First-principles data

Task: estimate the DFT (PBE) result for Lu4O11Ta2 [No. 8].
Answer: volume 12.4 Å³ per atom

Q: What does DFT (PBE) give for AlO3Sb [No. 148]?
A: The formation energy is -2.15 eV per atom.

Task: estimate the r2SCAN meta-GGA result for BeCuF6Tl2 [No. 15].
Answer: calculated least direct gap 1.44 eV

Task: estimate the r2SCAN meta-GGA result for PScSiZr [No. 59].
Answer: net magnetic moment 0.00 μB per atom

Task: estimate the r2SCAN meta-GGA result for RuB (ruthenium monoboride) [No. 109].
Answer: volume 10.1 Å³ per atom

Task: estimate the r²SCAN+rVV10 result for As2Ru2Sr [No. 139].
Answer: formation energy -0.76 eV per atom

Task: estimate the r²SCAN+D4 result for F2Hg9O8 [No. 2] (spin-paired calculation).
Answer: volume 16.7 Å³ per atom

Task: estimate the r2SCAN meta-GGA result for LuRhSn [No. 189].
Answer: net magnetic moment 0.00 μB per atom